* Ti2Pd2Au2InAl (P-4m2), neutral In-on-Pd antisite, 32-atom cell, from the pure elements: HSE06 (remark: doubtful: it includes the strain energy of another functional's geometry) ΔEf 1.98 eV
* monoclinic Mo4TiS8Se2 (Cm, no. 8), two-dimensional (2D) nanosheet, 2-layer slab: r²SCAN+D3(BJ) (remark: doubtful) vacuum work function 5.78 eV
* orthorhombic MgSeO4 (Pnma, no. 62), Br(O) center (site 3 of 3), sublattice concentration 1/32: LDA total spin moment per cell 1 Bohr magnetons, largest atomic spin magnetic moment 0.409 Bohr magnetons
* monoclinic CoRuBaO5 (C2/c, no. 15), V(O)^0 center (site 1 of 3), simulation box of 32 atoms: PBEsol (remark: doubtful: the moment doesn't fit the electron count, so bands are partly filled on this k-mesh) N(E) within ~0.4 eV of EF 0.607 states/eV per atom, degree of spin polarisation around EF -10.08 %, total spin moment per cell 6.548 Bohr magnetons, largest atomic spin magnetic moment 2.177 Bohr magnetons
* tetragonal YLa2Mg(100) (I-4m2, no. 119), 4.9 Å thick: SevenNet-l3i5 (machine-learned potential) surface energy γ 0.39 J m⁻²
* cubic ZnCuLaMg (F-43m, no. 216): HSE06 N(E) within ~0.2 eV of EF 0.386 states/eV per atom, mean magnitude of the group velocity on the Fermi surface 5.002 10⁵ m/s
* delafossite AlCuO2(11-20) (R-3m, no. 166), 7.1 Å thick: PBEsol VBM depth below vacuum 4.62 eV
* hexagonal Zn3Ta (P-6m2, no. 187): r²SCAN+D3(BJ)-ATM+SOC N(E) within ~0.4 eV of EF 0.483 states/eV per atom
* Y6SiTe3S2 (C2/m), (010) surface, 12.2 Å film: PBEsol N(E) within ~0.2 eV of EF 0.489 states/eV per atom
* monoclinic Ge5Si2C (Pm, no. 6): HISS N(E) within ~0.4 eV of EF 0.034 states/eV per atom
* monoclinic ordered WTe1.75S0.25 (Pm, no. 6): MS-PBEl (remark: doubtful: it includes the strain energy of another functional's geometry) formation energy per atom -0.11 eV per atom
* MgCu2 (P63/mmc), (10-10) surface, 12.8 Å film: MS-PBEl vacuum work function 3.71 eV
* Pd5Sn (C2/m), (100) surface, 16.5 Å film: HSEsol computed bandgap energy 0.00 eV
* tetragonal Cr2V(001) (I4/mmm, no. 139), 8.6 Å thick: PET-OMat-S (machine-learned potential) surface energy γ 3.45 J m⁻²
* orthorhombic BiO2 (Pnna, no. 52), Sn(Bi) center (site 1 of 2), sublattice concentration 1/16: PBEsol computed maximum gap around the Fermi energy 0.937 eV, computed occupied-unoccupied gap 0.000 eV; vs experiment: undoped BiO2 (monoclinic, C2/c): optical gap = 2.0 eV (powder, UV-Vis diffuse reflectance)
* MnFe2Pt2Ni5 (C2/m), Cr substituting for Fe, 1 in 6: PBEsol (remark: doubtful) N(E) within ~0.4 eV of EF 1.041 states/eV per atom, degree of spin polarisation around EF -27.24 %, total spin moment per cell 31.04 Bohr magnetons, largest atomic spin magnetic moment 3.086 Bohr magnetons